DFT results

ScSF [P4/nmm] by hybrid DFT (HSE06) → C33 217.7 GPa, C44 53.24 GPa, polycrystalline Poisson's ratio ν (Hill average) 0.292, v_L (polycrystal) 7.352 km/s, aggregate shear-wave velocity V_S 3.984 km/s, elastic-constant Debye temperature T_D 553.5 K
Al₂ZnSiN₄ [I-42m, tetragonal] by DFT (PBEsol) → C33 292.1 GPa, C44 175.0 GPa, polycrystalline Poisson's ratio ν (Hill average) 0.257, v_L (polycrystal) 9.475 km/s, aggregate shear-wave velocity V_S 5.421 km/s, elastic-constant Debye temperature T_D 822.8 K
NiCa₄O₆ [R-3c, rhombohedral] by DFT (r2SCAN) → C33 265.7 GPa, C44 73.51 GPa, polycrystalline Poisson's ratio ν (Hill average) 0.257, v_L (polycrystal) 7.510 km/s, aggregate shear-wave velocity V_S 4.297 km/s, elastic-constant Debye temperature T_D 618.9 K
Al₅Pt₂Ta [I4/mmm, tetragonal], on the lattice of TaNi2Al5 by DFT (r2SCAN) → C33 333.0 GPa, C44 145.8 GPa, polycrystalline Poisson's ratio ν (Hill average) 0.319, v_L (polycrystal) 5.936 km/s, aggregate shear-wave velocity V_S 3.060 km/s, elastic-constant Debye temperature T_D 426.0 K
ScYCTe [P6₃mc, hexagonal], on the lattice of YScCSe by DFT (PBEsol) → C33 251.3 GPa, C44 116.6 GPa, polycrystalline Poisson's ratio ν (Hill average) 0.276, v_L (polycrystal) 6.303 km/s, aggregate shear-wave velocity V_S 3.508 km/s, elastic-constant Debye temperature T_D 445.9 K
CrSnInF₆ [P3, trigonal] by r2SCAN+rVV10 (remark: doubtful) → C33 19.70 GPa, C44 16.27 GPa, largest local magnetic moment (spin contribution) 2.530 μB, polycrystalline Poisson's ratio ν (Hill average) 0.268
Pt₄TaSe₈Te₂ [P3m1, trigonal] by r2SCAN+D3(BJ) → C33 24.38 GPa, C44 18.60 GPa, polycrystalline Poisson's ratio ν (Hill average) 0.240
Cu₂ScYO₄ [P-3m1, trigonal] by DFT (PBEsol) → C33 331.2 GPa, C44 15.30 GPa, polycrystalline Poisson's ratio ν (Hill average) 0.372
Y₂S₃ [P-3m1, trigonal] by LDA+SOC → C33 91.18 GPa, C44 47.67 GPa, polycrystalline Poisson's ratio ν (Hill average) 0.379, v_L (polycrystal) 5.021 km/s, aggregate shear-wave velocity V_S 2.217 km/s, elastic-constant Debye temperature T_D 266.1 K
ordered In₀.₂₅Ga₀.₇₅N [R3m, rhombohedral], on the lattice of InAl3N4 by DFT (PBEsol) → C33 419.9 GPa, C44 65.98 GPa, polycrystalline Poisson's ratio ν (Hill average) 0.329, v_L (polycrystal) 6.964 km/s, aggregate shear-wave velocity V_S 3.513 km/s, elastic-constant Debye temperature T_D 517.1 K
CrAgLiO₄ [I-4, tetragonal] by DFT (PBEsol) → C33 64.67 GPa, C44 15.82 GPa, polycrystalline Poisson's ratio ν (Hill average) 0.379, v_L (polycrystal) 3.969 km/s, aggregate shear-wave velocity V_S 1.751 km/s, elastic-constant Debye temperature T_D 242.5 K
Zn₂Ni₄IrCoC₂ [I4/mmm, tetragonal] by DFT (PBEsol) → C33 518.8 GPa, C44 73.85 GPa, polycrystalline Poisson's ratio ν (Hill average) 0.328, v_L (polycrystal) 6.020 km/s, aggregate shear-wave velocity V_S 3.048 km/s, elastic-constant Debye temperature T_D 461.3 K
La4In3 [R-3] by DFT (PBEsol) → C33 95.29 GPa, C44 12.98 GPa, polycrystalline Poisson's ratio ν (Hill average) 0.338, v_L (polycrystal) 3.195 km/s, aggregate shear-wave velocity V_S 1.581 km/s, elastic-constant Debye temperature T_D 170.7 K
Hf₃Si₂ [P4/mbm, tetragonal] by DFT (r2SCAN) → C33 212.6 GPa, C44 126.2 GPa, polycrystalline Poisson's ratio ν (Hill average) 0.214, v_L (polycrystal) 5.152 km/s, aggregate shear-wave velocity V_S 3.107 km/s, elastic-constant Debye temperature T_D 390.7 K
Cd₄BaGeSi₂ [P4/mmm, tetragonal] by DFT (r2SCAN) → C33 87.26 GPa, C44 36.31 GPa, polycrystalline Poisson's ratio ν (Hill average) 0.290, v_L (polycrystal) 3.867 km/s, aggregate shear-wave velocity V_S 2.103 km/s, elastic-constant Debye temperature T_D 243.5 K
Cu3NbSe4 [I-42m] by DFT (r2SCAN) → C33 89.06 GPa, C44 17.91 GPa, polycrystalline Poisson's ratio ν (Hill average) 0.396, v_L (polycrystal) 4.016 km/s, aggregate shear-wave velocity V_S 1.667 km/s, elastic-constant Debye temperature T_D 201.0 K